diamond cubic Si, Ga-In pair (Ga_Si–In_Si), charge -1, spin 1/2, about C3v symmetry, nucleus: Si with 4 Si at 2.34 to 2.36 Å, 6.19 Å from the atom with the most spin, mean of 3 alike by r2SCAN on HSE06 geometries => Voronoi spin population of the atom 0.025 electrons
4H-CSi, Ti interstitial, 4H polytype, charge +3, spin 1/2, about Cs symmetry, nucleus: Ti with 6 C at 1.96 to 2.42 Å and 6 Si at 2.23 to 2.54 Å, part of the defect and with the most spin by DD-PBE0 on HSE06 geometries => Voronoi spin population of the atom 0.606 electrons